Crystal; System; Functional; Remark; Nuclear quadrupole interaction constant C_Q(¹¹⁵In) [MHz]; Asymmetry parameter η of the electric field gradient tensor
amorphous InGaZnO4 cooled from the melt at 3 K/ps; "In atom (bonded to 6 O; 2.65 Å from the defect) at interstitial H (charge -1; as a hydroxyl; nearest metals In at 2.5 Å, In at 2.5 Å, In at 2.7 Å, Zn at 2.8 Å and Zn at 2.8 Å)"; DFT (r2SCAN); "such values missed their lab check, which had only other elements; a learned potential made the glass; it may ionize in a larger cell; metals trap two of the electrons, and in HSE06 such forms are almost never as stable as charge +1; includes a lasting rearrangement of the glass; the sign means little, as η is near 1"; -97; 0.97